Relaxed structures from a DFT study of the reaction Si2Cl6(g) → SiCl3* + SiCl3* (dissociative adsorption) at two bonded surface atoms (bare Ge and bare Ge) on otherwise H-covered Ge(110)

They can include metastable forms and reference structures, such as a clean host or a free molecule. Learned potentials proposed many of the starting structures, and made any amorphous part.

A slab (Cl6Ge60H22Si2), relaxed in r2SCAN+rVV10 with the first 24 atoms held:
90
Lattice="12.0007 0 0 0 11.3144 0 0 0 27.5" pbc="T T F"
H 0 0.889 6
H 4 0.889 6
H 8.001 0.889 6
H 2 3.354 6
H 6 3.354 6
H 10.001 3.354 6
H 0 6.546 6
H 4 6.546 6
H 8.001 6.546 6
H 2 9.011 6
H 6 9.011 6
H 10.001 9.011 6
Ge 0 0 7.257
Ge 4 0 7.257
Ge 8.001 0 7.257
Ge 2 4.243 7.257
Ge 6 4.243 7.257
Ge 10.001 4.243 7.257
Ge 0 5.657 7.257
Ge 4 5.657 7.257
Ge 8.001 5.657 7.257
Ge 2 9.9 7.257
Ge 6 9.9 7.257
Ge 10.001 9.9 7.257
Ge 3.996 1.413 9.236
Ge 8 1.41 9.239
Ge 11.999 1.415 9.238
Ge 1.998 2.827 9.24
Ge 5.998 2.822 9.229
Ge 9.999 2.826 9.237
Ge 0.001 7.067 9.238
Ge 4.002 7.084 9.23
Ge 8.005 7.075 9.236
Ge 1.994 8.486 9.236
Ge 6.004 8.486 9.237
Ge 10.009 8.488 9.24
Ge 0.007 0.022 11.245
Ge 1.997 4.233 11.245
Ge 6.002 4.238 11.218
Ge 10.005 4.239 11.229
Ge 3.993 5.646 11.211
Ge 0.002 5.657 11.231
Ge 8.004 5.653 11.22
Ge 1.99 9.898 11.229
Ge 5.989 9.89 11.236
Ge 10.01 9.897 11.241
Ge 3.991 11.309 11.224
Ge 8.001 11.298 11.225
Ge 3.993 1.407 13.215
Ge 8.032 1.402 13.209
Ge 0.029 1.457 13.241
Ge 6.014 2.784 13.18
Ge 10.007 2.844 13.234
Ge 11.991 7.033 13.246
Ge 3.97 7.077 13.233
Ge 7.996 7.064 13.213
Ge 1.964 8.482 13.221
Ge 5.999 8.469 13.235
Ge 10.007 8.472 13.231
Ge 2.051 2.9 13.301
Ge 3.771 5.259 14.853
Ge 5.961 4.235 15.149
Ge 0.003 0.004 15.197
Ge 9.99 4.281 15.204
Ge 0.065 5.573 15.201
Ge 7.962 5.635 15.178
Ge 1.993 9.921 15.188
Ge 6.013 9.918 15.192
Ge 10.01 9.918 15.193
Ge 4.005 11.291 15.188
Ge 8.011 11.302 15.186
Ge 1.895 3.926 15.634
H 4.007 0.873 16.44
H 8 0.887 16.437
H 5.918 3.318 16.387
H 9.953 3.36 16.441
H 7.922 6.537 16.426
H 11.966 6.522 16.42
H 1.978 9.019 16.438
H -0.001 0.874 16.469
H 6.039 9.031 16.451
H 10.015 9.036 16.456
Cl 4.005 7.055 17.573
Cl 3.733 2.706 18.822
Cl 6.508 5.434 19.059
Si 4.617 6.138 19.301
Cl 1.276 4.902 19.352
Si 3.179 4.375 19.835
Cl 4.579 7.525 20.786
Cl 3.306 4.021 21.833

A slab (Cl6Ge60H22Si2), relaxed in r2SCAN+rVV10 with the first 24 atoms held:
90
Lattice="12.0007 0 0 0 11.3144 0 0 0 27.5" pbc="T T F"
H 0 0.889 6
H 4 0.889 6
H 8.001 0.889 6
H 2 3.354 6
H 6 3.354 6
H 10.001 3.354 6
H 0 6.546 6
H 4 6.546 6
H 8.001 6.546 6
H 2 9.011 6
H 6 9.011 6
H 10.001 9.011 6
Ge 0 0 7.257
Ge 4 0 7.257
Ge 8.001 0 7.257
Ge 2 4.243 7.257
Ge 6 4.243 7.257
Ge 10.001 4.243 7.257
Ge 0 5.657 7.257
Ge 4 5.657 7.257
Ge 8.001 5.657 7.257
Ge 2 9.9 7.257
Ge 6 9.9 7.257
Ge 10.001 9.9 7.257
Ge -0.001 1.415 9.239
Ge 3.996 1.413 9.236
Ge 8.001 1.409 9.239
Ge 1.998 2.828 9.244
Ge 5.999 2.82 9.226
Ge 9.999 2.825 9.235
Ge 0.002 7.066 9.238
Ge 4.001 7.084 9.229
Ge 8.006 7.076 9.237
Ge 1.994 8.486 9.237
Ge 6.004 8.485 9.235
Ge 10.011 8.489 9.241
Ge 0.01 0.023 11.247
Ge 6.003 4.24 11.21
Ge 10.005 4.237 11.225
Ge 3.993 5.646 11.209
Ge 0.002 5.657 11.233
Ge 8.005 5.654 11.222
Ge 1.989 9.895 11.233
Ge 5.988 9.89 11.233
Ge 10.013 9.897 11.244
Ge 3.988 11.309 11.225
Ge 8.001 11.295 11.225
Ge 1.997 4.233 11.252
Ge 3.993 1.41 13.214
Ge 8.028 1.392 13.211
Ge 0.031 1.456 13.247
Ge 6.015 2.783 13.164
Ge 10.004 2.833 13.223
Ge 3.971 7.079 13.23
Ge 7.996 7.067 13.215
Ge 1.963 8.483 13.23
Ge 5.999 8.471 13.23
Ge 10.01 8.471 13.235
Ge 2.055 2.906 13.316
Ge 11.992 7.027 13.252
Ge 3.78 5.274 14.854
Ge 5.96 4.233 15.132
Ge 0.002 0.005 15.207
Ge 9.981 4.266 15.188
Ge 0.051 5.568 15.21
Ge 7.962 5.627 15.174
Ge 1.998 9.927 15.199
Ge 6 9.91 15.194
Ge 10.011 9.916 15.197
Ge 4.008 11.301 15.189
Ge 8.005 11.291 15.193
Ge 1.909 3.953 15.656
H 5.932 3.289 16.347
H 4.022 0.889 16.437
H 7.996 0.879 16.441
H 9.924 3.329 16.411
H 7.919 6.505 16.439
H 11.916 6.524 16.417
H 2.005 9.02 16.447
H 5.996 9.008 16.445
H 11.991 0.885 16.471
H 10.02 9.031 16.458
Cl 2.318 6.509 18.452
Cl 11.713 3.773 18.8
Cl 2.191 1.544 18.865
Cl 4.772 4.318 18.882
Si 3.002 4.992 19.628
Si 1.441 3.227 19.725
Cl 3.307 5.72 21.503
Cl 1.033 2.827 21.679

A slab (Cl6Ge60H22Si2), relaxed in r2SCAN+rVV10 with the first 24 atoms held:
90
Lattice="12.0007 0 0 0 11.3144 0 0 0 27.5" pbc="T T F"
H 0 0.889 6
H 4 0.889 6
H 8.001 0.889 6
H 2 3.354 6
H 6 3.354 6
H 10.001 3.354 6
H 0 6.546 6
H 4 6.546 6
H 8.001 6.546 6
H 2 9.011 6
H 6 9.011 6
H 10.001 9.011 6
Ge 0 0 7.257
Ge 4 0 7.257
Ge 8.001 0 7.257
Ge 2 4.243 7.257
Ge 6 4.243 7.257
Ge 10.001 4.243 7.257
Ge 0 5.657 7.257
Ge 4 5.657 7.257
Ge 8.001 5.657 7.257
Ge 2 9.9 7.257
Ge 6 9.9 7.257
Ge 10.001 9.9 7.257
Ge 0.006 1.419 9.222
Ge 3.996 1.414 9.236
Ge 7.998 1.416 9.235
Ge 5.992 2.827 9.24
Ge 10.004 2.823 9.227
Ge 0.008 7.072 9.24
Ge 7.997 7.078 9.228
Ge 2.004 8.486 9.236
Ge 5.994 8.48 9.222
Ge 10.003 8.484 9.235
Ge 2.005 2.834 9.257
Ge 3.995 7.066 9.257
Ge 0.009 0.005 11.201
Ge 3.997 0.005 11.23
Ge 7.995 0.001 11.227
Ge 5.986 4.244 11.234
Ge 10.006 4.258 11.196
Ge 7.995 5.641 11.196
Ge 0.013 5.656 11.234
Ge 2.002 9.894 11.23
Ge 5.991 9.895 11.2
Ge 10.006 9.899 11.228
Ge 2.009 4.233 11.283
Ge 3.991 5.666 11.282
Ge 11.983 1.442 13.167
Ge 8.003 1.459 13.193
Ge 5.985 2.859 13.246
Ge 9.999 2.861 13.179
Ge 0.015 7.04 13.246
Ge 8.002 7.038 13.179
Ge 9.997 8.44 13.193
Ge 6.018 8.458 13.166
Ge 4.023 1.385 13.251
Ge 2.022 2.809 13.303
Ge 3.979 7.091 13.303
Ge 1.977 8.514 13.251
Ge 8.027 0.014 15.129
Ge 11.907 0.008 15.098
Ge 6.093 9.889 15.098
Ge 9.973 9.884 15.13
Ge 9.987 4.239 15.181
Ge 6.005 4.292 15.242
Ge 11.996 5.607 15.242
Ge 8.015 5.659 15.18
Ge 1.94 9.988 15.199
Ge 4.06 11.224 15.199
Ge 2.005 4.193 15.374
Ge 3.996 5.707 15.374
H 11.698 0.945 16.292
H 6.303 8.952 16.291
H 4.21 0.823 16.424
H 8.014 0.858 16.416
H 9.944 3.312 16.406
H 8.057 6.586 16.406
H 9.986 9.041 16.417
H 1.792 9.073 16.423
H 6.056 3.37 16.471
H 11.945 6.529 16.471
Si 1.957 3.034 17.554
Si 4.043 6.868 17.553
Cl 1.821 1.003 17.862
Cl 4.181 8.898 17.864
Cl 3.715 3.44 18.525
Cl 2.284 6.463 18.522
Cl 0.326 3.759 18.568
Cl 5.674 6.142 18.568

A slab (Cl6Ge60H22Si2), relaxed in r2SCAN+rVV10 with the first 24 atoms held:
90
Lattice="12.0007 0 0 0 11.3144 0 0 0 27.5" pbc="T T F"
H 0 0.889 6
H 4 0.889 6
H 8.001 0.889 6
H 2 3.354 6
H 6 3.354 6
H 10.001 3.354 6
H 0 6.546 6
H 4 6.546 6
H 8.001 6.546 6
H 2 9.011 6
H 6 9.011 6
H 10.001 9.011 6
Ge 0 0 7.257
Ge 4 0 7.257
Ge 8.001 0 7.257
Ge 2 4.243 7.257
Ge 6 4.243 7.257
Ge 10.001 4.243 7.257
Ge 0 5.657 7.257
Ge 4 5.657 7.257
Ge 8.001 5.657 7.257
Ge 2 9.9 7.257
Ge 6 9.9 7.257
Ge 10.001 9.9 7.257
Ge 3.996 1.413 9.236
Ge 8 1.41 9.239
Ge 11.999 1.415 9.238
Ge 1.998 2.827 9.24
Ge 5.998 2.822 9.229
Ge 9.999 2.826 9.237
Ge 0.001 7.067 9.238
Ge 4.002 7.084 9.23
Ge 8.005 7.075 9.236
Ge 1.994 8.486 9.236
Ge 6.004 8.486 9.236
Ge 10.009 8.488 9.24
Ge 0.007 0.022 11.245
Ge 1.997 4.233 11.244
Ge 6.001 4.238 11.219
Ge 10.005 4.239 11.229
Ge 3.993 5.646 11.211
Ge 0.002 5.657 11.231
Ge 8.003 5.653 11.22
Ge 1.99 9.898 11.229
Ge 5.989 9.89 11.236
Ge 10.01 9.897 11.241
Ge 3.991 11.309 11.224
Ge 8.001 11.298 11.226
Ge 3.993 1.407 13.215
Ge 8.032 1.402 13.209
Ge 0.029 1.457 13.24
Ge 6.013 2.785 13.18
Ge 10.007 2.843 13.234
Ge 11.991 7.033 13.247
Ge 3.969 7.077 13.233
Ge 7.996 7.064 13.213
Ge 1.963 8.482 13.221
Ge 5.999 8.469 13.235
Ge 10.007 8.472 13.231
Ge 2.051 2.9 13.3
Ge 3.772 5.259 14.853
Ge 0.002 0.005 15.196
Ge 5.961 4.236 15.15
Ge 9.991 4.281 15.203
Ge 0.066 5.573 15.201
Ge 7.964 5.635 15.179
Ge 1.992 9.922 15.187
Ge 6.011 9.917 15.193
Ge 10.01 9.918 15.193
Ge 4.005 11.29 15.188
Ge 8.01 11.301 15.186
Ge 1.896 3.925 15.633
H 4.006 0.873 16.44
H 8 0.886 16.438
H 5.918 3.32 16.388
H 9.954 3.359 16.441
H 7.924 6.537 16.426
H 11.968 6.521 16.42
H 1.974 9.021 16.438
H 12 0.875 16.468
H 6.037 9.03 16.451
H 10.016 9.036 16.456
Cl 3.969 7.062 17.571
Cl 3.755 2.709 18.819
Cl 6.488 5.479 19.067
Cl 1.262 4.868 19.342
Si 4.586 6.154 19.302
Si 3.171 4.369 19.83
Cl 4.519 7.538 20.787
Cl 3.298 4.017 21.829

A slab (Cl6Ge60H22Si2), relaxed in r2SCAN+rVV10 with the first 24 atoms held:
90
Lattice="12.0007 0 0 0 11.3144 0 0 0 27.5" pbc="T T F"
H 0 0.889 6
H 4 0.889 6
H 8.001 0.889 6
H 2 3.354 6
H 6 3.354 6
H 10.001 3.354 6
H 0 6.546 6
H 4 6.546 6
H 8.001 6.546 6
H 2 9.011 6
H 6 9.011 6
H 10.001 9.011 6
Ge 0 0 7.257
Ge 4 0 7.257
Ge 8.001 0 7.257
Ge 2 4.243 7.257
Ge 6 4.243 7.257
Ge 10.001 4.243 7.257
Ge 0 5.657 7.257
Ge 4 5.657 7.257
Ge 8.001 5.657 7.257
Ge 2 9.9 7.257
Ge 6 9.9 7.257
Ge 10.001 9.9 7.257
Ge 4.006 1.415 9.235
Ge 7.993 1.412 9.24
Ge 11.996 1.414 9.236
Ge 1.998 2.816 9.229
Ge 6 2.833 9.237
Ge 9.997 2.826 9.238
Ge 0.002 7.077 9.23
Ge 4.002 7.075 9.238
Ge 8.003 7.073 9.238
Ge 2.003 8.487 9.236
Ge 6.004 8.485 9.238
Ge 10.001 8.49 9.24
Ge 0.009 0.01 11.235
Ge 4.011 0 11.226
Ge 7.991 0.005 11.243
Ge 5.999 4.244 11.229
Ge 9.998 4.246 11.226
Ge 2.008 4.254 11.21
Ge 4.004 5.667 11.239
Ge 7.998 5.661 11.231
Ge 12 5.663 11.221
Ge 2.008 9.907 11.224
Ge 5.996 9.879 11.243
Ge 9.999 9.915 11.228
Ge 0.002 1.429 13.235
Ge 4.04 1.414 13.217
Ge 7.993 1.43 13.234
Ge 2.033 2.815 13.228
Ge 10.006 2.835 13.221
Ge 6.008 2.869 13.244
Ge 7.995 7.057 13.237
Ge 11.989 7.117 13.184
Ge 5.974 8.445 13.239
Ge 2.007 8.495 13.215
Ge 9.97 8.501 13.216
Ge 3.95 7.006 13.288
Ge 2.231 4.636 14.835
Ge 5.925 4.33 15.197
Ge 10.037 4.269 15.187
Ge 8.005 5.619 15.207
Ge 0.046 5.659 15.152
Ge 2.001 9.919 15.193
Ge 5.998 9.895 15.197
Ge 9.994 9.921 15.192
Ge 4.009 11.292 15.186
Ge 7.989 11.298 15.196
Ge 11.999 11.299 15.196
Ge 4.091 5.982 15.615
H 4.024 0.884 16.428
H 11.985 0.882 16.449
H 6.013 3.378 16.414
H 10.084 3.38 16.445
H 8.039 6.543 16.443
H 0.101 6.567 16.396
H 2.002 9.021 16.445
H 10.001 9.02 16.442
H 7.977 0.868 16.458
H 6.002 9.022 16.466
Cl 2.046 2.916 17.702
Cl 5.607 5.632 18.942
Cl 2.397 6.532 19.17
Cl 4.786 1.851 19.268
Si 3.15 3.046 19.422
Si 3.824 5.251 19.841
Cl 1.976 2.411 20.956
Cl 4.049 5.47 21.851

A slab (Cl6Ge60H22Si2), relaxed in r2SCAN+rVV10 with the first 24 atoms held:
90
Lattice="12.0007 0 0 0 11.3144 0 0 0 27.5" pbc="T T F"
H 0 0.889 6
H 4 0.889 6
H 8.001 0.889 6
H 2 3.354 6
H 6 3.354 6
H 10.001 3.354 6
H 0 6.546 6
H 4 6.546 6
H 8.001 6.546 6
H 2 9.011 6
H 6 9.011 6
H 10.001 9.011 6
Ge 0 0 7.257
Ge 4 0 7.257
Ge 8.001 0 7.257
Ge 2 4.243 7.257
Ge 6 4.243 7.257
Ge 10.001 4.243 7.257
Ge 0 5.657 7.257
Ge 4 5.657 7.257
Ge 8.001 5.657 7.257
Ge 2 9.9 7.257
Ge 6 9.9 7.257
Ge 10.001 9.9 7.257
Ge 3.996 1.414 9.236
Ge 8 1.41 9.239
Ge 11.999 1.416 9.237
Ge 1.998 2.827 9.241
Ge 5.998 2.822 9.23
Ge 9.999 2.826 9.237
Ge 0.001 7.067 9.238
Ge 4.001 7.084 9.23
Ge 8.004 7.076 9.235
Ge 1.994 8.486 9.236
Ge 6.004 8.486 9.237
Ge 10.009 8.488 9.24
Ge 0.007 0.023 11.244
Ge 1.997 4.233 11.245
Ge 6.001 4.239 11.218
Ge 10.004 4.241 11.228
Ge 3.992 5.647 11.211
Ge 0.002 5.658 11.231
Ge 8.003 5.654 11.219
Ge 1.991 9.899 11.229
Ge 5.989 9.89 11.236
Ge 10.011 9.898 11.24
Ge 3.991 11.31 11.225
Ge 8.001 11.299 11.226
Ge 3.993 1.408 13.217
Ge 8.031 1.404 13.209
Ge 0.027 1.46 13.237
Ge 6.013 2.787 13.182
Ge 10.006 2.846 13.233
Ge 11.991 7.033 13.248
Ge 3.969 7.079 13.234
Ge 7.997 7.066 13.211
Ge 1.962 8.484 13.221
Ge 5.999 8.47 13.236
Ge 10.007 8.473 13.23
Ge 2.05 2.899 13.301
Ge 3.773 5.26 14.853
Ge -0.001 0.009 15.192
Ge 5.964 4.24 15.151
Ge 9.992 4.283 15.202
Ge 0.068 5.574 15.202
Ge 7.967 5.639 15.178
Ge 1.988 9.926 15.186
Ge 6.011 9.918 15.194
Ge 10.009 9.92 15.191
Ge 4.003 11.292 15.191
Ge 8.009 11.302 15.185
Ge 1.898 3.924 15.633
H 4.004 0.875 16.442
H 8.001 0.887 16.437
H 5.924 3.321 16.387
H 9.952 3.361 16.439
H 7.927 6.543 16.424
H 11.971 6.52 16.423
H 1.961 9.029 16.437
H 11.997 0.878 16.464
H 6.04 9.031 16.453
H 10.018 9.038 16.455
Cl 3.94 7.082 17.538
Cl 3.812 2.77 18.839
Cl 6.499 5.598 19.065
Si 4.581 6.231 19.289
Cl 1.286 4.88 19.383
Si 3.211 4.424 19.849
Cl 4.482 7.65 20.739
Cl 3.372 4.09 21.849
